Task: estimate the PET-OMAD-S (machine-learned potential) result for P substituting for C (site 2 of 3) in SiGe5C6 in P31m (1 in 18).
Answer: ΔE_sub 0.54 eV

Task: estimate the LDA result for Nb replacing vanadium in trigonal VHfS₄ in No. 164 (sublattice concentration 1/4) (remark: doubtful: it includes the strain energy of another functional's geometry).
Answer: ΔE_sub -0.80 eV

Q: What does r2SCAN give for Sb replacing Sn (next to 1 Si and 3 Sn) in rhombohedral Sn₂GeSi in No. 160 (sublattice concentration 1/14)?
A: The ΔE_sub is 0.15 eV.

Task: estimate the PET-OMat-S (machine-learned potential) result for Si replacing B (site 1 of 2) in hexagonal BN in No. 187 (sublattice concentration 1/18) (remark: doubtful: it includes the strain energy of another functional's geometry).
Answer: ΔE_sub 3.25 eV

Q: What does PBE+rVV10L give for S substituting for As (6-fold site) in a sheet of As2Te3 (1 in 12) (remark: doubtful: it includes the strain energy of another functional's geometry)?
A: The ΔE_sub is 1.20 eV.

Task: estimate the r²SCAN+D3(BJ) result for Na replacing Li in alpha-Li₂O (sublattice concentration 1/16) (remark: doubtful: it includes the strain energy of another functional's geometry).
Answer: ΔE_sub 1.73 eV

Task: estimate the PBEsol result for Cu substituting for Ta in Be2Ta in Fd-3m (1 in 8).
Answer: ΔE_sub 0.47 eV

Q: What does r2SCAN give for Bi replacing Sn in hexagonal SnCu₃ in No. 194 (sublattice concentration 1/6)?
A: The ΔE_sub is 0.88 eV.